DFT results

the MgCoGe(001) surface [P4/nmm] (sites: 1) was studied in RPA, on RPBE's structures, where its RPA adsorption energy of C equals 2.93 eV, its RPA adsorption energy of CH3 equals 0.64 eV and its adsorption energy difference (C minus CH3) in the random phase approximation equals 2.28 eV.